Simulation summary

r²SCAN+rVV10 gives a surface Al atom (bonded to 3 N and 2 F; 1.7 Å below the surface's top heavy atom; one of 3 alike) of AlN(0001) with 3/4 ML of F (1 ML = one per top-layer Al atom) (remark: the slab has an unscreened polarization field) a shortest Al–N bond length of 1.87 Å, a largest bonded Al–N distance of 1.95 Å, a shortest Al–F bond length of 2.10 Å and a largest bonded Al–F distance of 2.13 Å.